formula & symmetry & system & theory & remark & result \\
\hline
orthorhombic Cs$_{2}$Mn$_{3}$Se$_{4}$ & Ibam & neutral selenium vacancy defect (VSe), 36-atom cell & DFT-r2SCAN & not the ground state & net spin moment of the cell 60 μB; largest spin moment on one atom 4.562 μB \\
tetragonal zirconium monosulfide & P4/nmm & lithium incorporated on the zirconium sublattice (LiZr), 12.5% Li & DFT-PBEsol & - & density of states within about 0.4 eV of the Fermi level 0.504 states/eV per atom \\
C15 NbCo$_{2}$ & - & titanium incorporated on the cobalt sublattice (TiCo), 1 in 16 & DFT-r2SCAN & - & substitution energy -0.58 eV \\
hexagonal PdGaO$_{2}$ & P6$_{3}$/mmc & neutral gallium vacancy defect (VGa), 32-atom cell, from the pure elements & PET-OMAD-S (machine-learned potential) & - & formation energy 6.14 eV \\
tetragonal SrCa$_{6}$Mg$_{2}$ & P4/mmm & neutral strontium vacancy defect (VSr), 36-atom cell, from the pure elements & DFT-r2SCAN & doubtful & formation energy 2.16 eV \\
(100)-oriented orthorhombic AuAg$_{4}$In surface & Cmmm & 4.1 Å film & BEEF-vdW & doubtful & density of states within about 0.2 eV of the Fermi level 0.428 states/eV per atom \\
Al5PSb4 & Cm & As substituting for P, 1 in 5 & r²SCAN+rVV10 & - & computed widest gap near the Fermi level 1.040 eV; computed gap between filled and empty levels 1.040 eV \\
tetragonal WPd$_{6}$Zn & P4/mmm & - & r²SCAN+SOC & - & density of states within about 0.4 eV of the Fermi level 0.427 states/eV per atom \\